formula & symmetry & system & functional & remark & migration barrier within the (001) plane [eV] & upper-bound activation energy for migration in three dimensions [eV] & peak energy of the highest impurity–vacancy exchange step, measured from the most strongly bound impurity–vacancy pair [eV] \\
\hline
TaN & #187 & vacancy-mediated migration of sodium, on the Ta sublattice, in a pair with one Ta vacancy & RPBE on r2SCAN geometries & not checked against measurements; a structure wasn't relaxed in its final electronic state; activation energies built on it missed their lab check & 3.13 & 4.33 & 0.73 \\